First-principles data

At the DFT-r2SCAN level, RaLa2ZnO5 (I4/mcm) shows a conduction-band effective mass of 0.97 m_0. At the r2SCAN+rVV10 shifted to the HSE06 gap level, Ga2ZrCl6 (P21/c) shows a refractive index in the long-wavelength limit of 2.06, an ε∞ of 4.26, a refractive index at 589 nm of 2.16, an optical birefringence (λ → ∞) of 0.043, a refractive-index anisotropy at 589 nm of 0.066 and an Abbe number of 15.